compound & space group & system & theory & remark & result \\
\hline
MnBi$_2$Te$_4$ & P$\bar{1}$ & titanium at the bismuth position (TiBi) (6-fold site), 1 in 8 & GGA-PBEsol & not the ground state & lattice constant a 4.249 Å; lattice constant b 7.214 Å; lattice constant c 14.38 Å; mean distance from the doped site to its 6 nearest neighbours 2.839 Å; change in volume per atom -3.147 % \\
Ti4GaC2S & P-6m2 & (11-20) surface, 6.2 Å film & DFT-LDA & doubtful: it includes the strain energy of another functional's geometry & surface energy 2.71 J/m² \\
Zr$_2$PdSi$_2$ (100) surface & Immm & 5.7 Å film & HSE & - & work function 3.82 eV \\
Ga$_2$Al$_3$ (10$\bar{1}$1) surface & R$\bar{3}$m & 5.0 Å film & PET-OMat-S (machine-learned potential) & - & surface energy 0.61 J/m² \\
Zr5TaC2N4 & P-6m2 & neutral Ta vacancy, 48-atom cell, from the pure elements & r2SCAN+D3(BJ) & - & defect formation energy 4.12 eV \\
Ti$_2$Ge (101) surface & I4/mcm & 11.7 Å film & SCAN+rVV10 & - & density of states within about 0.2 eV of the Fermi level 0.688 states/eV per atom \\
NiHfAs2 & Pnma & (001) surface, 19.4 Å film & r²SCAN & - & calculated band gap 0.00 eV \\
Sc$_3$CoIn$_2$ (110) surface & P4/mmm & 9.0 Å film & HSE & - & net moment 0.09 μB per atom \\